Simulation summary

crystal & space group & functional & remark & result \\
\hline
orthorhombic Ag₃At₂Cl & Imm2, no. 44 & r²SCAN+rVV10 shifted to the HSE06 gap & - & theoretical absorption onset relative to the band gap 0.68 eV; photon energy at which the direct absorption coefficient reaches 10 μm⁻¹ 3.12 eV; direct absorption coefficient at 589 nm 2.6 per μm; ideal solar cell efficiency for a 0.5 μm thick absorber with direct absorption only 14.5 % \\
Rb3Pm3ZrS8 & R-3m & r²SCAN+rVV10 & 4f levels left out & ΔE_hull 18 meV/atom; theoretical density 3.92 g/cc \\
cubic Na₁₅Pb₄ & I4̄3d, no. 220 & DFT (r2SCAN) & - & mean Bader atomic volume of sodium 13.7 Å³; mean Bader atomic volume of lead 92.4 Å³ \\
Ba3HfTi2O9 & P-3m1 & DFT (r2SCAN) & - & electron occupation of the 5p subshell per barium atom 5.9; mean energy of the filled barium 5p states measured from the valence band edge -10.20 eV; electron occupation of the 5d subshell per hafnium atom 1.8; mean energy of the filled hafnium 5d states measured from the valence band edge -2.97 eV; electron occupation of the 3d subshell per titanium atom 2.0; mean energy of the filled titanium 3d states measured from the valence band edge -2.89 eV \\
monoclinic SrCe₂PuAs₄ & P2/m, no. 10 & r²SCAN+rVV10 & - & As 4p partial density of states at the Fermi level per eV per As atom 0.010 \\
orthorhombic KPb₂LaCl₈ & Pmmm, no. 47 & r²SCAN+rVV10 & - & conduction-band density-of-states effective mass 0.54 m_0; effective DOS Nc (T = 300 K) 1e+19 cm⁻³; gap to the next-higher conduction band 0.25 eV; hole mass 1.6 m_0; m*_DOS,h 1.8 m_0; effective density of states for holes at T = 300 K 6.1e+19 cm⁻³ \\
tetragonal YPS & P4/nmm, no. 129 & DFT (r2SCAN) & - & smallest phosphorus–phosphorus separation d_min 2.62 angstrom; NN Y–S separation 2.74 angstrom \\
La4N3 & R-3m & r²SCAN+rVV10 & - & net magnetization 0.035 T; P(EF) -25 % \\
tetragonal La₂YPt₄Ge₃ & P4̄m2, no. 115 & DFT (r2SCAN) & - & ħω_p 3.43 eV; r.m.s. Fermi speed 3.80 ×10⁵ m/s; bulk resistivity × electron mean free path 17.2 ×10⁻¹⁶ Ω m²; plasma frequency along the direction where it is lowest 3.15 eV; highest plasma frequency ωp in any direction 3.56 eV; ρλ product along the best axis 15.8 ×10⁻¹⁶ Ω m² \\
orthorhombic C₉H₉ClO & Fdd2, no. 43 & r²SCAN+rVV10 & - & splitting of the top two valence bands 0.00 eV \\
rhombohedral HfHSBr & R3m, no. 160 & r²SCAN+rVV10 & - & mn* parallel to the (001) plane 1.4 m_0; effective mass of electrons along the crystallographic c axis 0.55 m_0 \\
rhombohedral K₂NaVF₆ & R3̄m, no. 166 & r²SCAN+U & - & electron band mass 35.00 m_0 \\
cubic La₄IrGa₁₂ & Im3̄m, no. 229 & DFT (r2SCAN) & metallic, and in good metals electrons carry most of the heat & B/G 1.43; longitudinal acoustic velocity 4.47 km s⁻¹; transverse wave speed cT 2.69 km s⁻¹; mean sound velocity vm 2.97 km s⁻¹; ΘD 323 K; κ_min 0.73 W/m-K \\
cubic Ca₃Pd₄Sn₄ & I4̄3m, no. 217 & DFT (r2SCAN) & - & Vzz at the Ca nucleus -4.11 ×10²¹ V/m²; ηQ(Ca) 0.00; magnitude of e²qQ/h at the Ca site 4.05 MHz; highest nuclear quadrupole resonance frequency of calcium 0.868 MHz; Vzz at the Pd nucleus -1.82 ×10²¹ V/m²; ηQ(Pd) 0.00 \\
rhombohedral Ti₂Pt₃Zn₂ & R3̄m, no. 166 & DFT (r2SCAN) & - & ħω_p 2.74 eV; r.m.s. Fermi speed 3.10 ×10⁵ m/s; bulk resistivity × electron mean free path 22.2 ×10⁻¹⁶ Ω m²; plasma frequency along the direction where it is lowest 2.27 eV; highest plasma frequency ωp in any direction 2.95 eV; ρλ product along the best axis 19.9 ×10⁻¹⁶ Ω m² \\
Sr2Cu(PO4)2 & C2/m & r²SCAN+U & - & magnitude of e²qQ/h at the Cu site 46.5 MHz; highest nuclear quadrupole resonance frequency of copper 23.3 MHz; Vzz at the P nucleus -2.00 ×10²¹ V/m²; ηQ(P) 0.96 \\
monoclinic Sc₄Hf₃Zr & C2/m, no. 12 & DFT (r2SCAN) & - & number of interstitial electrons per formula unit 0.15 \\
rhombohedral GdInTe₂ & R3̄m, no. 166 & hybrid DFT (HSE06) & - & theoretical band-gap energy 0.2 eV \\
monoclinic Pd₃Cu₄Au₂ & C2/m, no. 12 & DFT (r2SCAN) & - & volume 14 Å³/atom \\
tetragonal Sr₂AgAl₇ & P4mm, no. 99 & DFT (r2SCAN) & - & heat of formation -0.3 eV/atom \\
monoclinic ScMgAu₄ & C2/m, no. 12 & DFT (r2SCAN) & - & CIELAB lightness L* 76; colour parameter a* 3; CIELAB b* 7; CIE 1976 a,b chroma 8 \\
monoclinic Ca₆P₂NBr₃ & C2/m, no. 12 & hybrid DFT (HSE06) & - & theoretical band-gap energy 2.6 eV \\
monoclinic HfTi₂Ni₃PdAs₄ & Pm, no. 6 & DFT (r2SCAN) & - & mean Bader charge on hafnium atoms 1.65 e; mean Bader charge on titanium atoms 1.45 e; mean Bader charge on nickel atoms -0.20 e; mean Bader charge on palladium atoms -0.42 e; mean Bader charge on arsenic atoms -0.89 e \\
TlSb5S8 & Pc & r²SCAN+rVV10 shifted to the HSE06 gap & - & refractive index in the long-wavelength limit 3.11; ion-clamped dielectric constant 9.70; optical constant n at 589 nm 3.73; long-wavelength birefringence 0.390; birefringence at a wavelength of 589 nm 0.685; photon energy at which the direct absorption coefficient reaches 1 μm⁻¹ 2.20 eV \\
monoclinic C₄H₇I₂NS₂ & Cc, no. 9 & r²SCAN+rVV10 & - & hole effective mass mh* at 3° from [100] 5.6 m_0; hole effective mass along b 6.0 m_0; hole effective mass at 3° from the c* axis 23 m_0 \\
triclinic C₂₀H₁₄CdN₁₆S₂ & P1̄, no. 2 & r²SCAN + SOC & - & r2SCAN-calculated gap including spin-orbit effects 2.84 eV \\
monoclinic V₄O₃F₅ & Cm, no. 8 & r²SCAN+U & - & effective mass of conduction electrons along a direction inclined 4° to the reciprocal lattice vector a* 0.80 m_0; electron effective mass in a direction tilted 4 degrees from the c axis 4.4 m_0; electron effective mass along b 8.2 m_0 \\
trigonal CrTeS & P3m1, no. 156 & r²SCAN+rVV10 & - & mean Bader atomic volume of chromium 10.4 Å³; mean Bader atomic volume of tellurium 31.3 Å³; mean Bader atomic volume of sulfur 24.4 Å³ \\
UNi2Ru & P4/mmm & DFT (r2SCAN) & - & ħω_p 2.12 eV; r.m.s. Fermi speed 2.42 ×10⁵ m/s; bulk resistivity × electron mean free path 30.3 ×10⁻¹⁶ Ω m² \\
triclinic C₃₅H₃₈O₅ & P1, no. 1 & r²SCAN+rVV10 & - & splitting of the top two valence bands 0.01 eV \\
C14H14Br2NbO4 & C2/c & hybrid DFT (HSE06) & - & maximum absolute site-projected moment within Nb spheres 0.52 μ_B \\
tetragonal SrMgIn₂Al & I4̄m2, no. 119 & DFT (r2SCAN) & - & ħω_p 4.28 eV; r.m.s. Fermi speed 9.14 ×10⁵ m/s; bulk resistivity × electron mean free path 25.2 ×10⁻¹⁶ Ω m²; plasma frequency along the direction where it is lowest 2.76 eV; highest plasma frequency ωp in any direction 4.86 eV; ρλ product along the best axis 19.7 ×10⁻¹⁶ Ω m² \\